Calculated properties

Q: What does DFT-PBEsol give for the (010) surface of Sc7Co2Se2 (Imm2) (20.7 Å film)?
A: The computed Eg is 0.00 eV.

Q: What does hybrid DFT (HSE06) give for the (11-20) surface of InAl3P3Sb (R3m) (10.1 Å film)?
A: The computed Eg is 1.11 eV.

Task: estimate the DFT-PBEsol result for YScPd2 (P4/mmm, tetragonal).
Answer: formation energy -0.87 eV/atom

Q: What does hybrid DFT (HSE06) give for the (101) surface of TaV2Mn3 (P4/mmm, tetragonal) (8.3 Å thick film)?
A: The E_vac − EF is 4.04 eV.

Q: What does DFT (LDA) give for Sn2TaSe6 (R-3, rhombohedral)?
A: The electronic DOS in a window of about ±0.4 eV centered on the Fermi energy is 0.387 states/eV per atom.

Q: What does r²SCAN+rVV10 give for a neutral Li-on-Os antisite in LiOsCl6 (C2/m) (32-atom cell, from the pure elements) (remark: doubtful)?
A: The ΔEf is 2.42 eV.

Task: estimate the r²SCAN+D3(BJ)-ATM result for Ag3Cu (R-3m).
Answer: formation energy 0.07 eV/atom

Task: estimate the SOGGA result for the (001) surface of Au5Ag2In3 (C2/c) (10.3 Å film).
Answer: E_vac − EF 4.50 eV

Q: What does hybrid DFT (HSE06) give for a neutral Al vacancy (site 2 of 2) in In3GaAl2P6 (Pm) (24-atom cell, from the pure elements) (remark: doubtful: it includes the strain energy of another functional's geometry)?
A: The ΔEf is 5.73 eV.

Q: What does DFT (r2SCAN) give for Cu substituting for Zn (site 3 of 4) in Hg3Zn5Te8 (Cm) (1 in 10)?
A: The unit cell dimension a is 15.36 angstrom, the cell length b is 8.798 angstrom, the lattice parameter c is 7.711 angstrom, the average distance from the dopant site to its 4 nearest neighbors is 2.565 angstrom and the relative variation of the volume per atom is -1.033 %.

Q: What does DFT-PBEsol give for a neutral Au-site vacancy (VAu) (4-fold site) in La2RhAu3Zn4 (P-4m2, tetragonal) (simulation box of 30 atoms)?
A: The electronic DOS in a window of about ±0.4 eV centered on the Fermi energy is 0.598 states/eV per atom.

Q: What does hybrid DFT (HSE06) give for Bi replacing Zn (BiZn) (site 2 of 3) in Zn3Mo2O9 (P2_1/m, monoclinic) (on 1 of 6 sublattice sites)?
A: The substitution energy is 2.73 eV.